First-principles data

CoAl (space group Pm-3m), free-standing 1.26 nm diameter [111] nanowire, 54 atoms per repeat, as Al27Co27, 300 K, current along the wire
functional: r2SCAN on rescaled PBEsol geometries
remark: not checked against measurements; functionals differ widely on its moments; the k-mesh may miscount a channel
ballistic Landauer conductance: 7.43 G₀
ballistic conductance per unit cross-sectional area: 0.464 ×10¹⁵ S/m²
ballistic G/A as a fraction of the bulk value: 1.22
conductivity normalised by its bulk value at the same constant τ: 0.864
majority-spin fraction of the ballistic conductance: 45 %

Ir (space group Fm-3m), free-standing 0.45 nm diameter [110] nanowire, 3 atoms per repeat, 300 K, current along the wire
functional: RPBE on rescaled r2SCAN geometries
remark: not checked against measurements; the relaxation wasn't fully converged; functionals differ widely on its moments
ballistic Landauer conductance: 4.34 G₀
ballistic conductance per unit cross-sectional area: 2.10 ×10¹⁵ S/m²
ballistic G/A as a fraction of the bulk value: 1.05
conductivity normalised by its bulk value at the same constant τ: 0.513
majority-spin fraction of the ballistic conductance: 72 %

cubic RhSi (rhodium silicide) (space group P213), isolated [100] nanowire with a diameter of 1.15 nm, made, 38 atoms per repeat, as Rh19Si19, 300 K, current along the wire
functional: DFT (r2SCAN)
remark: not checked against measurements
ballistic Landauer conductance: 3.84 G₀
ballistic conductance per unit cross-sectional area: 0.285 ×10¹⁵ S/m²
ballistic G/A as a fraction of the bulk value: 2.98
conductivity normalised by its bulk value at the same constant τ: 1.92

cubic Ag (silver) (space group Fm-3m), isolated [110] nanowire with a diameter of 1.03 nm, made, 14 atoms per repeat, 300 K, current along the wire
functional: PBEsol on rescaled r2SCAN geometries
remark: not checked against measurements
ballistic electrical conductance for a chemical potential shift of -0.2 eV: 9.83 G₀
ballistic electrical conductance for a chemical potential shift of -0.1 eV: 9.97 G₀
ballistic electrical conductance for a chemical potential shift of +0.1 eV: 9.84 G₀
ballistic electrical conductance for a chemical potential shift of +0.2 eV: 10.3 G₀

tetragonal WSi2 (tungsten disilicide) (space group I4/mmm), isolated [100] nanowire with a diameter of 0.57 nm, made, 6 atoms per repeat, as W2Si4, 300 K, current along the wire
functional: PBEsol + non-self-consistent spin-orbit coupling on rescaled r2SCAN geometries
remark: not checked against measurements; partly reconstructed from the ideal cut; very sensitive to the Fermi level
ballistic Landauer conductance: 1.37 G₀
ballistic conductance per unit cross-sectional area: 0.424 ×10¹⁵ S/m²
ballistic G/A as a fraction of the bulk value: 3.23
conductivity normalised by its bulk value at the same constant τ: 1.72

cubic RuAl (ruthenium aluminide) (space group Pm-3m), isolated [100] nanowire with a diameter of 0.82 nm, made, 12 atoms per repeat, as Al6Ru6, 300 K, current along the wire
functional: DFT (r2SCAN)
remark: not checked against measurements; magnetic here, unlike the bulk, perhaps spuriously; functionals differ widely on its moments
ballistic electrical conductance for a chemical potential shift of -0.2 eV: 8.90 G₀
ballistic electrical conductance for a chemical potential shift of -0.1 eV: 7.85 G₀
ballistic electrical conductance for a chemical potential shift of +0.1 eV: 6.57 G₀
ballistic electrical conductance for a chemical potential shift of +0.2 eV: 7.79 G₀

cubic RhAl (rhodium aluminide) (space group Pm-3m), isolated [111] nanowire with a diameter of 1.33 nm, made, 54 atoms per repeat, as Al27Rh27, 300 K, current along the wire
functional: DFT (r2SCAN)
remark: not checked against measurements
ballistic electrical conductance for a chemical potential shift of -0.2 eV: 5.32 G₀
ballistic electrical conductance for a chemical potential shift of -0.1 eV: 5.05 G₀
ballistic electrical conductance for a chemical potential shift of +0.1 eV: 7.20 G₀
ballistic electrical conductance for a chemical potential shift of +0.2 eV: 5.07 G₀

cubic W (tungsten) (space group Im-3m), isolated [100] nanowire with a diameter of 1.7 nm, made, 45 atoms per repeat, 300 K, current along the wire
functional: PBEsol on rescaled r2SCAN geometries
remark: not checked against measurements; the k-mesh may miscount a channel
ballistic electrical conductance for a chemical potential shift of -0.2 eV: 21.0 G₀
ballistic electrical conductance for a chemical potential shift of -0.1 eV: 24.2 G₀
ballistic electrical conductance for a chemical potential shift of +0.1 eV: 27.8 G₀
ballistic electrical conductance for a chemical potential shift of +0.2 eV: 26.3 G₀

orthorhombic TiSi2 (titanium disilicide) (space group Fddd), isolated [001] nanowire with a diameter of 0.79 nm, made, with a the shortest axis and c the longest, 30 atoms per repeat, as Ti10Si20, 300 K, current along the wire
functional: DFT (r2SCAN)
remark: not checked against measurements; partly reconstructed from the ideal cut
ballistic electrical conductance for a chemical potential shift of -0.2 eV: 1.68 G₀
ballistic electrical conductance for a chemical potential shift of -0.1 eV: 1.07 G₀
ballistic electrical conductance for a chemical potential shift of +0.1 eV: 0.866 G₀
ballistic electrical conductance for a chemical potential shift of +0.2 eV: 1.24 G₀

orthorhombic PtSi (platinum silicide) (space group Pnma), isolated [010] nanowire with a diameter of 0.57 nm, made, 6 atoms per repeat, as Pt3Si3, 300 K, current along the wire
functional: PBEsol + non-self-consistent spin-orbit coupling on rescaled r2SCAN geometries
remark: not checked against measurements; run without spin, though it may be magnetic
ballistic Landauer conductance: 2.75 G₀
ballistic conductance per unit cross-sectional area: 0.858 ×10¹⁵ S/m²
ballistic G/A as a fraction of the bulk value: 2.11
conductivity normalised by its bulk value at the same constant τ: 1.69

cubic TiN (titanium nitride) (space group Fm-3m), isolated [110] nanowire with a diameter of 0.75 nm, made, 14 atoms per repeat, as Ti7N7, 300 K, current along the wire
functional: PBEsol on rescaled r2SCAN geometries
remark: not checked against measurements
ballistic Landauer conductance: 2.73 G₀
ballistic conductance per unit cross-sectional area: 0.483 ×10¹⁵ S/m²
ballistic G/A as a fraction of the bulk value: 0.381
conductivity normalised by its bulk value at the same constant τ: 0.169
majority-spin fraction of the ballistic conductance: 61 %

hexagonal Os (osmium) (space group P63/mmc), isolated [2-1-10] nanowire with a diameter of 1.53 nm, made, 36 atoms per repeat, 300 K, current along the wire
functional: PBEsol + non-self-consistent spin-orbit coupling on rescaled r2SCAN geometries
remark: not checked against measurements
ballistic Landauer conductance: 31.0 G₀
ballistic conductance per unit cross-sectional area: 1.31 ×10¹⁵ S/m²
ballistic G/A as a fraction of the bulk value: 1.16
conductivity normalised by its bulk value at the same constant τ: 0.779

cubic Cu (copper) (space group Fm-3m), isolated [110] nanowire with a diameter of 0.76 nm, made, 10 atoms per repeat, 300 K, current along the wire
functional: DFT (r2SCAN)
remark: not checked against measurements
ballistic Landauer conductance: 8.00 G₀
ballistic conductance per unit cross-sectional area: 1.37 ×10¹⁵ S/m²
ballistic G/A as a fraction of the bulk value: 1.17
conductivity normalised by its bulk value at the same constant τ: 1.11

cubic NiAl (nickel monoaluminide) (space group Pm-3m), isolated [111] nanowire with a diameter of 1.27 nm, made, 54 atoms per repeat, as Al27Ni27, 300 K, current along the wire
functional: RPBE on rescaled r2SCAN geometries
remark: not checked against measurements
ballistic Landauer conductance: 13.5 G₀
ballistic conductance per unit cross-sectional area: 0.791 ×10¹⁵ S/m²
ballistic G/A as a fraction of the bulk value: 0.756
conductivity normalised by its bulk value at the same constant τ: 0.498

tetragonal TaAs (tantalum arsenide) (space group I41md), isolated [100] nanowire with a diameter of 0.44 nm, made, 3 atoms per repeat, as TaAs2, 300 K, current along the wire
functional: RPBE on rescaled r2SCAN geometries
remark: not checked against measurements; the relaxation wasn't fully converged
ballistic Landauer conductance: 1.72 G₀
ballistic conductance per unit cross-sectional area: 0.863 ×10¹⁵ S/m²
ballistic G/A as a fraction of the bulk value: 21.3
conductivity normalised by its bulk value at the same constant τ: 18.5
majority-spin fraction of the ballistic conductance: 100 %

cubic Al1 Pt1 (space group P213), isolated [111] nanowire with a diameter of 0.42 nm, made, 8 atoms per repeat, as Al4Pt4, 300 K, current along the wire
functional: PBEsol + non-self-consistent spin-orbit coupling on rescaled r2SCAN geometries
remark: not checked against measurements; partly reconstructed from the ideal cut
ballistic electrical conductance for a chemical potential shift of -0.2 eV: 0.829 G₀
ballistic electrical conductance for a chemical potential shift of -0.1 eV: 0.0946 G₀
ballistic electrical conductance for a chemical potential shift of +0.1 eV: 0.0305 G₀
ballistic electrical conductance for a chemical potential shift of +0.2 eV: 0.508 G₀

NiSi (space group Pnma), free-standing 0.42 nm diameter [100] nanowire, 6 atoms per repeat, as Ni3Si3, 300 K, current along the wire
functional: DFT (r2SCAN)
remark: not checked against measurements; partly reconstructed from the ideal cut
ballistic electrical conductance for a chemical potential shift of -0.2 eV: 1.76 G₀
ballistic electrical conductance for a chemical potential shift of -0.1 eV: 0.248 G₀
ballistic electrical conductance for a chemical potential shift of +0.1 eV: 0.523 G₀
ballistic electrical conductance for a chemical potential shift of +0.2 eV: 1.72 G₀

Ta (space group Im-3m), free-standing 0.75 nm diameter [111] nanowire, 7 atoms per repeat, 300 K, current along the wire
functional: RPBE on rescaled r2SCAN geometries
remark: not checked against measurements; functionals differ widely on its moments
ballistic Landauer conductance: 8.80 G₀
ballistic conductance per unit cross-sectional area: 1.51 ×10¹⁵ S/m²
ballistic G/A as a fraction of the bulk value: 0.896
conductivity normalised by its bulk value at the same constant τ: 0.692

tetragonal NbAs (niobium arsenide) (space group I41md), isolated [100] nanowire with a diameter of 0.62 nm, made, 6 atoms per repeat, as Nb3As3, 300 K, current along the wire
functional: DFT (r2SCAN)
remark: not checked against measurements
ballistic electrical conductance for a chemical potential shift of -0.2 eV: 4.99 G₀
ballistic electrical conductance for a chemical potential shift of -0.1 eV: 5.00 G₀
ballistic electrical conductance for a chemical potential shift of +0.1 eV: 4.97 G₀
ballistic electrical conductance for a chemical potential shift of +0.2 eV: 4.67 G₀

CuAl2 (space group I4/mcm), free-standing 1.35 nm diameter [110] nanowire, 84 atoms per repeat, as Al56Cu28, 300 K, current along the wire
functional: DFT (r2SCAN)
remark: not checked against measurements; the k-mesh may miscount a channel
ballistic Landauer conductance: 7.89 G₀
ballistic conductance per unit cross-sectional area: 0.430 ×10¹⁵ S/m²
ballistic G/A as a fraction of the bulk value: 0.491
conductivity normalised by its bulk value at the same constant τ: 0.207

hexagonal Co (cobalt) (space group P63/mmc), isolated [2-1-10] nanowire with a diameter of 0.46 nm, made, 4 atoms per repeat, 300 K, current along the wire
functional: DFT-PBEsol
remark: not checked against measurements
ballistic Landauer conductance: 4.36 G₀
ballistic conductance per unit cross-sectional area: 2.01 ×10¹⁵ S/m²
ballistic G/A as a fraction of the bulk value: 1.80
conductivity normalised by its bulk value at the same constant τ: 1.83
majority-spin fraction of the ballistic conductance: 34 %

cubic Au (gold) (space group Fm-3m), isolated [110] nanowire with a diameter of 0.55 nm, made, 4 atoms per repeat, 300 K, current along the wire
functional: RPBE on rescaled r2SCAN geometries
remark: not checked against measurements
ballistic electrical conductance for a chemical potential shift of -0.2 eV: 2.96 G₀
ballistic electrical conductance for a chemical potential shift of -0.1 eV: 3.00 G₀
ballistic electrical conductance for a chemical potential shift of +0.1 eV: 3.00 G₀
ballistic electrical conductance for a chemical potential shift of +0.2 eV: 3.00 G₀

cubic Mo3Si (trimolybdenum silicide) (space group Pm-3n), isolated [100] nanowire with a diameter of 0.55 nm, made, 8 atoms per repeat, as Mo6Si2, 300 K, current along the wire
functional: RPBE on rescaled r2SCAN geometries
remark: not checked against measurements
ballistic Landauer conductance: 2.06 G₀
ballistic conductance per unit cross-sectional area: 0.659 ×10¹⁵ S/m²
ballistic G/A as a fraction of the bulk value: 0.820
conductivity normalised by its bulk value at the same constant τ: 0.749
majority-spin fraction of the ballistic conductance: 48 %

tetragonal TiAl (titanium aluminide) (space group P4/mmm), isolated [110] nanowire with a diameter of 0.6 nm, made, indices of the four-atom cell, 5 atoms per repeat, as Al3Ti2, 300 K, current along the wire
functional: PBEsol on rescaled r2SCAN geometries
remark: not checked against measurements
ballistic electrical conductance for a chemical potential shift of -0.2 eV: 3.53 G₀
ballistic electrical conductance for a chemical potential shift of -0.1 eV: 3.73 G₀
ballistic electrical conductance for a chemical potential shift of +0.1 eV: 3.72 G₀
ballistic electrical conductance for a chemical potential shift of +0.2 eV: 3.85 G₀

orthorhombic Ni2Si (dinickel silicide) (space group Pnma), isolated [010] nanowire with a diameter of 0.57 nm, made, 9 atoms per repeat, as Ni6Si3, 300 K, current along the wire
functional: PBEsol on rescaled r2SCAN geometries
remark: not checked against measurements
ballistic electrical conductance for a chemical potential shift of -0.2 eV: 2.59 G₀
ballistic electrical conductance for a chemical potential shift of -0.1 eV: 2.89 G₀
ballistic electrical conductance for a chemical potential shift of +0.1 eV: 1.58 G₀
ballistic electrical conductance for a chemical potential shift of +0.2 eV: 3.92 G₀

hexagonal Ru (ruthenium) (space group P63/mmc), isolated [10-10] nanowire with a diameter of 0.94 nm, made, 24 atoms per repeat, 300 K, current along the wire
functional: PBEsol + non-self-consistent spin-orbit coupling on rescaled r2SCAN geometries
remark: not checked against measurements; functionals differ widely on its moments
ballistic electrical conductance for a chemical potential shift of -0.2 eV: 5.42 G₀
ballistic electrical conductance for a chemical potential shift of -0.1 eV: 5.97 G₀
ballistic electrical conductance for a chemical potential shift of +0.1 eV: 6.16 G₀
ballistic electrical conductance for a chemical potential shift of +0.2 eV: 4.85 G₀

orthorhombic TiSi (titanium monosilicide) (space group Pnma), isolated [001] nanowire with a diameter of 0.48 nm, made, 6 atoms per repeat, as Ti3Si3, 300 K, current along the wire
functional: RPBE on rescaled r2SCAN geometries
remark: not checked against measurements; partly reconstructed from the ideal cut; functionals differ widely on its moments; very sensitive to the Fermi level
ballistic electrical conductance for a chemical potential shift of -0.2 eV: 1.65 G₀
ballistic electrical conductance for a chemical potential shift of -0.1 eV: 1.27 G₀
ballistic electrical conductance for a chemical potential shift of +0.1 eV: 1.79 G₀
ballistic electrical conductance for a chemical potential shift of +0.2 eV: 1.91 G₀

hexagonal TaN (tantalum nitride) (space group P-6m2), isolated [10-10] nanowire with a diameter of 0.99 nm, made, 36 atoms per repeat, as Ta18N18, 300 K, current along the wire
functional: PBEsol on rescaled r2SCAN geometries
remark: not checked against measurements; very sensitive to the Fermi level
ballistic Landauer conductance: 1.57 G₀
ballistic conductance per unit cross-sectional area: 0.161 ×10¹⁵ S/m²
ballistic G/A as a fraction of the bulk value: 3.47
conductivity normalised by its bulk value at the same constant τ: 1.82
majority-spin fraction of the ballistic conductance: 23 %

tetragonal NbP (niobium phosphide) (space group I41md), isolated [100] nanowire with a diameter of 0.49 nm, made, 4 atoms per repeat, as Nb2P2, 300 K, current along the wire
functional: DFT (r2SCAN)
remark: not checked against measurements
ballistic electrical conductance for a chemical potential shift of -0.2 eV: 0.867 G₀
ballistic electrical conductance for a chemical potential shift of -0.1 eV: 0.0939 G₀
ballistic electrical conductance for a chemical potential shift of +0.1 eV: 0.199 G₀
ballistic electrical conductance for a chemical potential shift of +0.2 eV: 1.14 G₀

cubic ZrN (zirconium nitride) (space group Fm-3m), isolated [110] nanowire with a diameter of 0.81 nm, made, 14 atoms per repeat, as Zr7N7, 300 K, current along the wire
functional: DFT (r2SCAN)
remark: not checked against measurements; magnetic here, unlike the bulk, perhaps spuriously; a lower magnetic state may have been missed
ballistic electrical conductance for a chemical potential shift of -0.2 eV: 1.71 G₀
ballistic electrical conductance for a chemical potential shift of -0.1 eV: 1.65 G₀
ballistic electrical conductance for a chemical potential shift of +0.1 eV: 1.50 G₀
ballistic electrical conductance for a chemical potential shift of +0.2 eV: 1.77 G₀

Mo (space group Im-3m), free-standing 0.62 nm diameter [100] nanowire, 6 atoms per repeat, 300 K, current along the wire
functional: DFT (r2SCAN)
remark: not checked against measurements; very sensitive to the Fermi level
ballistic electrical conductance for a chemical potential shift of -0.2 eV: 6.75 G₀
ballistic electrical conductance for a chemical potential shift of -0.1 eV: 6.52 G₀
ballistic electrical conductance for a chemical potential shift of +0.1 eV: 2.14 G₀
ballistic electrical conductance for a chemical potential shift of +0.2 eV: 2.82 G₀

orthorhombic Ru2 Si1 (space group Pnma), isolated [001] nanowire with a diameter of 0.45 nm, made, 9 atoms per repeat, as Ru6Si3, 300 K, current along the wire
functional: RPBE on rescaled r2SCAN geometries
remark: not checked against measurements; partly reconstructed from the ideal cut
ballistic Landauer conductance: 1.06 G₀
ballistic conductance per unit cross-sectional area: 0.508 ×10¹⁵ S/m²
ballistic G/A as a fraction of the bulk value: 0.953
conductivity normalised by its bulk value at the same constant τ: 0.961
majority-spin fraction of the ballistic conductance: 54 %